First-principles data

| Formula | Symmetry | Case | Method | Remark | E_surf [J/m²] |
|---|---|---|---|---|---|
| AuCu3-type YIn3 | Pm-3m | (211) surface | LDA | - | 1.0 |
| LiTl2CuSe4 | I-4 | (110) surface | r²SCAN | - | 0.3 |
| Sc5Sb4S | No. 139 | (110) facet | r²SCAN | - | 0.5 |
| sulvanite-type copper tantalum telluride | - | (100) facet | r²SCAN | may be polar | 0.5 |
| Ti6Mn5Al | No. 71 | (011) facet | r²SCAN | - | 2.0 |
| Ni31Si12 | P321 | (01-12) surface, no spin | r²SCAN | - | 2.2 |
| Al32SbN31 | No. 215 | (110) facet | r²SCAN | - | 1.9 |
| RuSi26C27 | No. 216 | (311) facet | r²SCAN | perhaps lowered by a distortion | 3.9 |
| Cu2SnTe3 | No. 44 | (112) facet | r2SCAN+rVV10 | - | 0.5 |
| B2 LiTl | - | (211) facet | r²SCAN | - | 0.5 |
| anti-Ruddlesden-Popper Sr4Sb2O | No. 139 | (001) facet | r²SCAN | - | 0.4 |
| TiV2O6 | No. 8 | (010) facet | r2SCAN+U+rVV10 | - | 1.0 |
| Rh6AgGa5 | Cmmm | (132) surface | r²SCAN | - | 1.6 |
| ordered HgTe0.5S0.5 | No. 8 | (31-1) facet | r2SCAN+rVV10 | - | 0.3 |
| Pb24O23S | No. 38 | (102) facet | r2SCAN+rVV10 | - | 0.3 |
| A15 Ta3Au | - | (321) facet | r2SCAN+rVV10 | - | 2.9 |
| silver indium molybdate | No. 15 | (203) facet | r²SCAN | perhaps lowered by a distortion | 0.5 |
| orthorhombic platinum silicide | No. 62 | (111) facet | LDA | - | 1.6 |
| C15b ZrNi5 | - | (111) facet | r²SCAN | - | 2.3 |
| AlSiCN | No. 156 | (01-13) facet | r2SCAN+rVV10 | may be polar | 3.3 |
| half-Heusler CuCdSb | - | (311) facet | r²SCAN | - | 0.7 |
| TaPt3 | No. 59 | (021) facet | r²SCAN | - | 2.2 |
| ThCr2Si2-type SmCo2Si2 | - | (103) facet, spin-unpolarized | r²SCAN | - | 1.8 |
| IrZn4 | No. 87 | (231) facet | r²SCAN | - | 1.2 |